Within HSE06+D3, a two-dimensional (2D) nanosheet of MgCaSbI [R-3m] (number of layers: 2) is found to have an ionization potential of 5.58 eV.